Simulation summary

SrMg2P2O8 [R-3] by r²SCAN+D4 => V/N 11.1 Å³ per atom
FeLiSeS [I2₁2₁2₁, no. 24] by SevenNet-l3i5 (machine-learned potential) (remark: not the ground state) => V/N 21.2 Å³ per atom